Simulation summary

intermetallic PdAg3 in Pnnm
functional: PBE
lattice constant a: 4.977 Å
lattice constant b: 9.462 Å
lattice constant c: 2.907 Å
density: 10.43 g/cm³
mean distance to the nearest neighbour: 2.875 Å
shortest distance between two atoms: 2.873 Å

tungsten molybdenum nitride WMoN2 in P3m1, (11-20) surface, 5.6 Å film
functional: r²SCAN
work function: 4.35 eV

SnSiO4 in Cmmm, (010) surface, 16.1 Å film
functional: r²SCAN
electron affinity: 5.26 eV

YScAl2N4 in Pmmm
functional: LDA
remark: doubtful: it includes the strain energy of another functional's geometry
energy of mixing from YSc3N4 and YAl3N4 in the Pmmm structure: 144.3 meV/atom